First-principles data

Bi2MgMnO6 in #14 was studied in r2SCAN, where its maximum local magnetic moment equals 2.47 μ_B, its magnetization equals 0.00 T and its energy of the lowest non-ferromagnetic order relative to the ferromagnetic state equals -9 meV per magnetic atom.